GGA-PBE predicts that Pd7Ga3 in No. 12 ((001) plane strained biaxially by -3%, remaining dimensions unchanged) has a ΔE vs. the undeformed cell of 33.34 meV atom⁻¹ and an average in-plane stress (tensile positive) of -12.88 GPa. MACE-MPA-0 (machine-learned potential) predicts that Na2Si2O5 in Ccc2 (+1% biaxial strain in the (001) plane) has a ΔE vs. the undeformed cell of 1.292 meV atom⁻¹ and an average in-plane stress (tensile positive) of 1.421 GPa. GGA-PBE gives ilmenite-type zinc metasilicate in No. 148 (+1.5% strain along [1-100], no Poisson relaxation) a ΔE vs. the undeformed cell of 2.549 meV atom⁻¹ and a σ_uniaxial (tensile > 0) of 5.749 GPa. GGA-PBEsol gives LiAg7O4 in No. 12 (-1.5% isotropic strain within the (100) plane) a ΔE vs. the undeformed cell of 0.486 meV atom⁻¹ and an average in-plane stress (tensile positive) of -0.299 GPa. GGA-PBE predicts that TiSnS4 in No. 74 (uniaxial [010] strain of -0.5%) has a ΔE vs. the undeformed cell of 0.131 meV atom⁻¹ and a σ_uniaxial (tensile > 0) of -0.289 GPa. GGA-PBE gives LaYAl2O6 in No. 155 (uniaxial [0001] strain of -1%) a ΔE vs. the undeformed cell of 1.217 meV atom⁻¹ and a σ_uniaxial (tensile > 0) of -3.373 GPa. MACE-MPA-0 (machine-learned potential) gives hexagonal Mg2Ni (+1.5% isotropic strain within the (10-10) plane) a ΔE vs. the undeformed cell of 2.822 meV atom⁻¹ and an average in-plane stress (tensile positive) of 1.708 GPa. AM05 gives rutile tin(IV) oxide in No. 136 (+2% isotropic strain within the (110) plane) a ΔE vs. the undeformed cell of 14.41 meV atom⁻¹ and an average in-plane stress (tensile positive) of 9.364 GPa. PET-OMAD-S (machine-learned potential) gives RuCu2Al6 in No. 139 (-1.5% isotropic strain within the (001) plane) a ΔE vs. the undeformed cell of 3.107 meV atom⁻¹ and an average in-plane stress (tensile positive) of -2.007 GPa. CHGNet 0.3.0 (machine-learned potential) gives Y3AlO6 in No. 146 (-0.8% isotropic strain within the (0001) plane) a ΔE vs. the undeformed cell of 1.476 meV atom⁻¹ and an average in-plane stress (tensile positive) of -2.300 GPa. PET-MAD-S 1.6 (machine-learned potential) gives LuNaSSe in No. 109 (uniaxial [110] strain of +1%) a ΔE vs. the undeformed cell of 0.689 meV atom⁻¹ and a σ_uniaxial (tensile > 0) of 0.960 GPa. MACE-MPA-0 (machine-learned potential) predicts that rhombohedral barium metatitanate (uniaxial [0001] strain of +1%) has a ΔE vs. the undeformed cell of 0.833 meV atom⁻¹ and a σ_uniaxial (tensile > 0) of 1.945 GPa. GGA-PBEsol gives Sr2SnTiO6 in No. 225 (uniaxial [110] strain of +2.4%) a ΔE vs. the undeformed cell of 5.209 meV atom⁻¹ and a σ_uniaxial (tensile > 0) of 5.707 GPa. GGA-PBEsol predicts that SiGe5N8 in Pm (-0.75% biaxial strain in the (010) plane) has a ΔE vs. the undeformed cell of 2.151 meV atom⁻¹ and an average in-plane stress (tensile positive) of -3.230 GPa. GGA-PBE predicts that rock salt rubidium chloride (+1.5% isotropic strain within the (001) plane) has a ΔE vs. the undeformed cell of 1.729 meV atom⁻¹ and an average in-plane stress (tensile positive) of 0.469 GPa. r²SCAN gives La2WO6 in No. 19 (+2% strain along [010], no Poisson relaxation) a ΔE vs. the undeformed cell of 2.899 meV atom⁻¹ and a σ_uniaxial (tensile > 0) of 3.497 GPa.